DFT results

- LaYTa₂O₈ (P2, No. 3), +0.8% uniaxial strain along [001]: DFT (PBEsol) distance from Y to its farthest first-shell neighbor 2.554 angstrom, mean transverse normal strain -0.274 %
- YScTa₂O₈ (P2, No. 3), +1.6% uniaxial strain along [010]: DFT (PBEsol) distance from Y to its farthest first-shell neighbor 2.326 angstrom, mean transverse normal strain -0.362 %
- Y₂TaNbO₈ (C2, No. 5), +2% biaxial strain in the (001) plane: DFT (PBEsol) distance from Y to its farthest first-shell neighbor 2.462 angstrom, lattice strain Δd/d_0 of the (001) planes -1.710 %
- YScSi₂O₇ (C2, No. 5), +3% biaxial strain in the (010) plane: DFT (PBEsol) distance from Y to its farthest first-shell neighbor 2.455 angstrom, lattice strain Δd/d_0 of the (010) planes -2.991 %